Computed values

HSE06@PBE run on SnS2 (space group Fd-3m) finished: theoretical bandgap energy = 2.0 eV; vs experimental value: SnS2 (berndtite, P-3m1): band gap = 2.1 eV
PET-OMat-S (machine-learned potential) run on ordered W0.5Mo0.5Si2 (space group #12) finished: B0 = 209 GPa
SevenNet-l3i5 (machine-learned potential) run on Cu2BaAs2 (space group #139), point defect Sb_As, 1 in every 10 substituted finished: substitutional energy = 0.1 eV
PBEsol run on AuCuSn2 (space group P-3m1), (11-20) surface, 4.3 Å film finished: density of states within about 0.2 eV of the Fermi energy = 0.600 states/eV per atom
Stillinger-Weber (force field) run on Cd2Hg2Se2TeS (space group #35) finished: average volume per atom = 29 Å3/atom
PBEsol run on tetragonal MoO2 (001) surface, d_slab = 4.7 Å (remark: doubtful: the cells may differ in a second way, such as a distortion that only some of them made, so their differences needn't come from the stated change) finished: specific surface energy = 1.5 J/m2
PET-OMAD-S (machine-learned potential) run on ZrHf3Si4Se2S2 (space group #107) finished: enthalpy of formation = -1.2 eV per atom
PBE+D3(BJ) run on WTaS2Se2 (space group #156), point defect Nb_Ta (next to 3 S and 3 Se), 1 in every 6 substituted finished: substitutional energy = -0.1 eV
PBEsol run on fluorite-type SrCl2 (111) surface, d_slab = 12.0 Å finished: ionization energy = 7.2 eV
PBE run on Sr2ScVO6 (space group I4/m) (remark: doubtful) finished: hole eff. mass (directional harmonic avg.) = 1.740 m0
RPBE run on C54-TiSi2 (100) surface, d_slab = 8.4 Å finished: work function Φ = 3.8 eV; vs experimental value: TiSi2 (Fddd): work function = 4 eV
PBE run on MoCrCN (11-20) surface (space group #156), d_slab = 7.0 Å (remark: doubtful) finished: mean nearest-neighbour (NN) spacing = 1.958 Å, geometric slab thickness excluding atomic radii = 5.557 Å, smallest interatomic separation = 1.872 Å
PBE run on HfZrCN (space group P3m1), W substituting for Zr, 11.1% W finished: cell parameter a = 3.201 Å, c-axis lattice parameter = 5.516 Å, ⟨d⟩ from the doped site to its 6 NNs = 2.232 Å, volumetric strain based on volume per atom = -1.287 %
r2SCAN run on Ag3ClBr2 (space group #164), point defect Mg_Ag (next to 3 Br and 3 Cl), 1 in every 12 substituted finished: substitutional energy = -1.5 eV
PBEsol run on Sn5SiGe6 (space group #156), neutral point defect v_Ge (site 4 of 6), supercell of 36 atoms (remark: doubtful) finished: total magnetization of the cell = 0.007 Bohr magnetons
LDA run on Sn2MoS6 (space group #148), freestanding sheet, layer number N = 1 (remark: doubtful: the cells may differ in a second way, such as a distortion that only some of them made, so their differences needn't come from the stated change) finished: cleaving energy = 0.3 J/m2
PBEsol run on Zn2PdPt (001) surface (space group #63), d_slab = 4.0 Å (remark: doubtful) finished: density of states within about 0.2 eV of the Fermi energy = 0.343 states/eV per atom
PBEsol run on CoFeB2 (010) surface (space group #26), d_slab = 3.9 Å finished: theoretical bandgap energy = 0.0 eV
LDA run on HgPbSe2 (space group #160), freestanding sheet, 2-layer-thick film (remark: doubtful) finished: electron affinity χ = 5.0 eV
PBEsol run on CrMnTe2 (space group P-3m1), (11-20) surface, 8.2 Å film finished: mean nearest-neighbour (NN) spacing = 2.691 Å, geometric slab thickness excluding atomic radii = 6.434 Å, smallest interatomic separation = 2.665 Å
PBEsol+D3(BJ) run on Ga3As2Bi (100) surface (space group #119), d_slab = 4.2 Å finished: theoretical bandgap energy = 0.6 eV
PBEsol run on TaScB2 (100) surface (space group #31), d_slab = 6.3 Å finished: density of states within about 0.2 eV of the Fermi energy = 0.417 states/eV per atom
r2SCAN+D3(BJ) run on TaP (space group #109) finished: average volume per atom = 16 Å3/atom
PBE run on SnGe2Si3N8 (space group #6), point defect Bi_Ge (site 1 of 2), 1 in every 4 substituted (remark: doubtful) finished: total magnetization of the cell = 0.125 Bohr magnetons, largest on-site spin moment = 0.037 Bohr magnetons
LDA run on thortveitite-type Cd2As2O7 (remark: doubtful: it includes the strain energy of another functional's geometry) finished: enthalpy of formation = -1.4 eV per atom
revPBE run on AlRe2 (space group #139), point defect Ti_Re, 1 in every 18 substituted (remark: doubtful: it includes the strain energy of another functional's geometry) finished: substitutional energy = 0.0 eV
PBE run on CaMg3F8 (space group Immm) finished: theoretical bandgap energy = 6.6 eV
PBEsol run on delta′-NbN (10-10) surface (space group #194), d_slab = 7.7 Å finished: density of states within about 0.2 eV of the Fermi energy = 0.491 states/eV per atom
r2SCAN run on ordered Si2.5Ge0.5N4 (space group #9), point defect Al_Si (site 2 of 5), 1 in every 10 substituted finished: cell parameter a = 7.850 Å, lattice constant b = 13.70 Å, c-axis lattice parameter = 5.681 Å, ⟨d⟩ from the doped site to its 4 NNs = 1.829 Å, volumetric strain based on volume per atom = 1.705 %
PET-OMat-S (machine-learned potential) run on Pd2BC2 (110) surface (space group #139), d_slab = 8.2 Å finished: specific surface energy = 0.8 J/m2
r2SCAN run on ZrTi2NbN4 (space group R3m), (11-20) surface, 7.7 Å film finished: density of states within about 0.2 eV of the Fermi energy = 0.468 states/eV per atom
PBEsol run on EuF2 (space group Fm-3m), Y substituting for Eu, 12.5% Y finished: cell parameter a = 5.731 Å, ⟨d⟩ from the doped site to its 8 NNs = 2.285 Å, volumetric strain based on volume per atom = -0.991 %